Simulation summary

Task: estimate the r2SCAN result for a (30-1) slab of Li<sub>2</sub>Ga<sub>2</sub>TeSe<sub>3</sub> [C2, monoclinic].
Answer: surface energy per unit area 0.43 J m⁻²

Task: estimate the r2SCAN result for the (101) surface of Ba3La4O9 [Cc].
Answer: surface energy per unit area 0.84 J m⁻²

Q: What does r2SCAN give for the (210) surface of Ti6PtSb [Pm-3]?
A: The surface energy per unit area is 1.90 J m⁻².

Task: estimate the r2SCAN result for a (010) slab of NbW [Cmmm, orthorhombic].
Answer: surface energy per unit area 2.84 J m⁻²

Q: What does r2SCAN give for a (101) slab of ScIrIn<sub>5</sub> [P4/mmm, tetragonal]?
A: The surface energy per unit area is 0.87 J m⁻².

Q: What does r2SCAN give for a (22-1) slab of Mg<sub>16</sub>Ti<sub>7</sub>SnO<sub>32</sub> [C2, monoclinic]?
A: The surface energy per unit area is 1.26 J m⁻².

Q: What does r2SCAN give for a (301) slab of Ru<sub>2</sub>O<sub>5</sub> [C2/c, monoclinic]?
A: The surface energy per unit area is 1.14 J m⁻².

Task: estimate the r2SCAN result for a (0001) slab of Zr<sub>5</sub>Ge<sub>3</sub> [P6<sub>3</sub>/mcm, hexagonal].
Answer: surface energy per unit area 1.78 J m⁻²